First-principles data

crystal	system	method	remark	mean optical permittivity
tetragonal Hf0.5Zr0.5O2 in P42/nmc with non-compensating O vacancies at 3.12% of the O sites	polar-phase (111) in-plane lattice, ε∥ = -2%, this phase in its lowest-energy epitaxial orientation, single quasirandom Hf16Zr16O62 supercell	DFT (LDA)	not checked against measurements	5.99
tetragonal (P42/nmc) phase of HfO2 doped with Be on 3.12% of cation sites, with 1.56% of the O sites vacant for charge compensation	polar-phase (111) in-plane lattice, ε∥ = 0%, this phase in its lowest-energy epitaxial orientation, single quasirandom Hf31BeO63 supercell	r2SCAN+rVV10	not checked against measurements; the tetragonal cell is distorted, and is tetragonal only on average	4.66
P21/c Hf0.5Zr0.5O2 co-doped with 6.25% La on the cation sublattice and 3.12% F on the anion sublattice	stress-free, Hf15Zr15La2O62F2 SQS supercell, one configuration	DFT (r2SCAN)	not checked against measurements	4.61
tetragonal (P42/nmc) phase of ZrO2 doped with Ga on 6.25% of cation sites, with 1.56% of the O sites vacant for charge compensation	polar-phase (111) in-plane lattice, ε∥ = +3%, this phase in its lowest-energy epitaxial orientation, single quasirandom Zr30Ga2O63 supercell	DFT (PBEsol)	not checked against measurements; the tetragonal cell is distorted, and is tetragonal only on average	5.39
tetragonal (P42/nmc) Hf0.5Zr0.5O2 with Mg on 3.12% of the cation sites and compensating vacancies on 1.56% of the O sites	clamped to the polar phase's (111) plane at -3% biaxial strain, in its own lowest orientation, one quasi-random Zr16Hf15MgO63 cell	r2SCAN+rVV10	not checked against measurements; the tetragonal cell is distorted, and is tetragonal only on average	4.72
polar orthorhombic ZrO2 with Te substituting for 12.5% of the cations	stress-free, Zr28Te4O64 SQS supercell, one configuration	hybrid DFT (HSE06)	not checked against measurements	4.89
monoclinic (P21/c) ZrO2 with Y on 6.25% of the cation sites, Ce on 3.12% of the cation sites and compensating vacancies on 1.56% of the O sites	stress-free, one quasi-random Zr29Y2CeO63 cell	DFT (r2SCAN)	not checked against measurements	4.84
orthorhombic Pca2_1 HfO2 with Y and Sc on 6.25% and 6.25% of the cation sites and compensating V_O on 3.12% of the O sites	stress-free, Hf28Y2Sc2O62 SQS supercell, one configuration	r2SCAN+rVV10	not checked against measurements	4.63
monoclinic P21/c HfO2 with 6.25% cation-site Sm doping and 1.56% of O sites vacant for charge compensation	stress-free, Hf30Sm2O63 SQS supercell, one configuration	r2SCAN+rVV10	not checked against measurements	4.52
Pca2₁ ZrO2 with 12.5% Ta on cation sites and 6.25% N on anion sites	stress-free, Zr28Ta4O60N4 SQS supercell, one configuration	hybrid DFT (HSE06)	not checked against measurements	4.98
polar orthorhombic (Pca21) Hf0.75Zr0.25O2 with Al on 12.5% of the cation sites and compensating vacancies on 3.12% of the O sites	stress-free, Hf21Zr7Al4O62 SQS supercell, one configuration	DFT (LDA)	not checked against measurements	4.98
tetragonal (P42/nmc) phase of Hf0.5Zr0.5O2 doped with Y on 6.25% of cation sites, with 1.56% of the O sites vacant for charge compensation	polar-phase (001) in-plane lattice, ε∥ = +3%, this phase in its lowest-energy epitaxial orientation, single quasirandom Hf15Zr15Y2O63 supercell	DFT (r2SCAN)	not checked against measurements; the tetragonal cell is distorted, and is tetragonal only on average	4.59
orthorhombic Pca2_1 HfO2 with La and Ce on 6.25% and 3.12% of the cation sites and compensating V_O on 1.56% of the O sites	stress-free, Hf29La2CeO63 SQS supercell, one configuration	DFT (LDA)	not checked against measurements	5.23
Pca2₁ HfO2 with Ca on 6.25% and Mo on 6.25% of the cation sites	stress-free, Hf28Ca2Mo2O64 SQS supercell, one configuration	DFT (r2SCAN)	not checked against measurements	4.90
Pca2₁ ZrO2 with 3.12% Ta on cation sites and 1.56% N on anion sites	stress-free, Zr31TaO63N SQS supercell, one configuration	r2SCAN+rVV10	not checked against measurements	5.14
Gd,Ce-codoped m-ZrO2 (P21/c), 6.25% Gd and 3.12% Ce per cation site, compensating V_O on 1.56% of O sites	stress-free, Zr29Gd2CeO63 SQS supercell, one configuration	DFT (LDA)	not checked against measurements	5.32
monoclinic P21/c HfO2 with 12.5% cation-site Bi doping and 3.12% of O sites vacant for charge compensation	stress-free, Hf28Bi4O62 SQS supercell, one configuration	DFT (PBEsol)	not checked against measurements	5.12
Pca2₁ HfO2 with In on 6.25% and Nb on 6.25% of the cation sites	stress-free, Hf28In2Nb2O64 SQS supercell, one configuration	DFT (LDA)	not checked against measurements	5.28
polar orthorhombic (Pca21) HfO2 with Y on 6.25% of the cation sites and compensating vacancies on 1.56% of the O sites, with the dopants filling adjacent cation planes in turn, normal to the polar phase's c axis	stress-free, Hf30Y2O63 cell	r2SCAN+rVV10	not checked against measurements	4.68
polar orthorhombic (Pca21) Hf0.5Zr0.5O2 with Ho on 6.25% of the cation sites and compensating vacancies on 1.56% of the O sites	stress-free, Hf15Zr15Ho2O63 SQS supercell, one configuration	DFT (PBEsol)	not checked against measurements	5.25
lanthanum–aluminum co-doped tetragonal HfO2 (P42/nmc), on 6.25% and 6.25% of cation sites respectively, with 3.12% of O sites vacant as compensation	stress-free, Hf28La2Al2O62 SQS supercell, one configuration	hybrid DFT (HSE06)	not checked against measurements; the tetragonal cell is distorted, and is tetragonal only on average	4.33
monoclinic P21/c HfO2 with 3.12% cation-site Co doping and 1.56% of O sites vacant for charge compensation	stress-free, Hf31CoO63 SQS supercell, one configuration	r2SCAN+rVV10	not checked against measurements	4.57
tetragonal (P42/nmc) HfO2 with La on 12.5% of the cation sites and compensating vacancies on 3.12% of the O sites	clamped to the polar phase's (111) plane at 0% biaxial strain, in its own lowest orientation, one quasi-random Hf28La4O62 cell	r2SCAN+rVV10	not checked against measurements; the tetragonal cell is distorted, and is tetragonal only on average; nearer to cubic than to tetragonal	4.68
polar orthorhombic (Pca21) HfO2 with Gd on 6.25% of the cation sites and compensating vacancies on 1.56% of the O sites	stress-free, Hf30Gd2O63 SQS supercell, one configuration	DFT (PBEsol)	not checked against measurements	5.08
tetragonal (P42/nmc) Hf0.5Zr0.5O2 with Ga on 12.5% of the cation sites and compensating vacancies on 3.12% of the O sites	clamped to the polar phase's (001) plane at +2% biaxial strain, in its own lowest orientation, one quasi-random Hf14Zr14Ga4O62 cell	DFT (PBEsol)	not checked against measurements; the tetragonal cell is distorted, and is tetragonal only on average	5.06
tetragonal (P42/nmc) Hf0.5Zr0.5O2 with Al on 12.5% of the cation sites, Ti on 6.25% of the cation sites and compensating vacancies on 3.12% of the O sites	stress-free, one quasi-random Hf13Zr13Al4Ti2O62 cell	DFT (r2SCAN)	not checked against measurements; the tetragonal cell is distorted, and is tetragonal only on average	4.64
monoclinic P21/c ZrO2 with 9.38% cation-site Ni doping and 4.69% of O sites vacant for charge compensation	stress-free, Zr29Ni3O61 SQS supercell, one configuration	DFT (PBEsol)	not checked against measurements; the gap is narrow, which makes responses unsure	5.39
polar orthorhombic (Pca21) HfO2 with Er on 12.5% of the cation sites and compensating vacancies on 3.12% of the O sites	stress-free, Hf28Er4O62 SQS supercell, one configuration	DFT (r2SCAN)	not checked against measurements	4.57
tetragonal (P42/nmc) Hf0.5Zr0.5O2 with Y on 3.12% of the cation sites and Ta on 3.12% of the cation sites	stress-free, one quasi-random Hf15Zr15YTaO64 cell	hybrid DFT (HSE06)	not checked against measurements	4.59
orthorhombic Pca2_1 ZrO2 with Al and Gd on 3.12% and 3.12% of the cation sites and compensating V_O on 1.56% of the O sites	stress-free, Zr30AlGdO63 SQS supercell, one configuration	DFT (LDA)	not checked against measurements	5.37
tetragonal (P42/nmc) phase of Hf0.5Zr0.5O2 doped with Ba on 3.12% of cation sites, with 1.56% of the O sites vacant for charge compensation	polar-phase (001) in-plane lattice, ε∥ = -2%, this phase in its lowest-energy epitaxial orientation, single quasirandom Zr16Hf15BaO63 supercell	DFT (PBEsol)	not checked against measurements; the tetragonal cell is distorted, and is tetragonal only on average	5.35
tetragonal (P42/nmc) phase of HfO2 doped with Ca on 6.25% of cation sites, with 3.12% of the O sites vacant for charge compensation	stress-free, Hf30Ca2O62 SQS supercell, one configuration	hybrid DFT (HSE06)	not checked against measurements; the tetragonal cell is distorted, and is tetragonal only on average	4.32